[PBE] BaSrTiSnO₆ (I-4) (remark: doubtful: the cell and its end members may not have kept one structure): alloy formation enthalpy from the I4/m parent compounds Sr₂TiSnO₆ and Ba₂TiSnO₆ = 10.37 meV per atom